DFT results

According to r²SCAN+rVV10//rev-vdW-DF2, PtF3_ads on platinum (111) (remark: the same calculation in rev-vdW-DF2 missed its lab check on binding energies) has a Gibbs adsorption energy within the harmonic approximation at 200 °C and 10 Pa of -2.58 eV, a Gibbs adsorption energy within the harmonic approximation at 300 °C and 10 Pa of -2.29 eV and a Gibbs adsorption energy within the harmonic approximation at 400 °C and 10 Pa of -2.01 eV. According to optB88-vdW//rev-vdW-DF2, Al(C2H5)3 on η2-CuAl(001) with mixed Al/Cu termination (cell axes ordered b < c < a) (remark: the same calculation in rev-vdW-DF2 missed its lab check on binding energies; some starts fell apart, so it may be short-lived) has a Gibbs adsorption energy within the harmonic approximation at 200 °C and 10 Pa of -0.11 eV, a Gibbs adsorption energy within the harmonic approximation at 300 °C and 10 Pa of 0.18 eV and a Gibbs adsorption energy within the harmonic approximation at 400 °C and 10 Pa of 0.47 eV. At the optB88-vdW//rev-vdW-DF2 level, Al(CH3CH(CH2)CH3)2(Me-amd) on Al/Ir-terminated IrAl(110) (Me-amd: N,N'-dimethylacetamidinate) (remark: the same calculation in rev-vdW-DF2 missed its lab check on binding energies) shows a Gibbs adsorption energy within the harmonic approximation at 400 °C and 10 Pa of 0.02 eV.